{"compound": "RbLiOs2O6", "space_group": "P6_3/mmc", "system": "element: Os", "method": "PBEsol+U+V (U and V by linear response)", "PBEsol+U+V max. site moment [μB]": 1.11}